Simulation summary

| compound | case | theory | remark | result |
|---|---|---|---|---|
| Si(CH3)2(OC(CH3)(CHC(CH3)(O)))* → acac* + Si(CH3)2* on Ru(0001) | acac: acetylacetonate | optB88-vdW//rev-vdW-DF2 | not checked against measurements | reaction energy E_rxn, non-interacting separate adsorbates 0.11 eV |
| Si(110) surface with its remaining dangling bonds terminated by H | reaction Si2H6(g) → Si2H5* + H* (dissociative adsorption) at two top atoms that surface each other across a trough (bare Si and bare Si), lateral cell area of 1.25 nm² | r²SCAN+rVV10 | - | d(Si–Si) at the TS (bond formed) 3.11 angstrom; d(H–Si) at the TS (bond formed) 2.13 angstrom; d(Si–H) at the TS (bond cleaved) 1.58 angstrom; lower bound on the TS imaginary frequency 426 1/cm |